| formula | space group | functional | V/N [Å^3/atom] |
|---|---|---|---|
| HgCd4S5 | R3m | r2SCAN+rVV10 | 25.1 |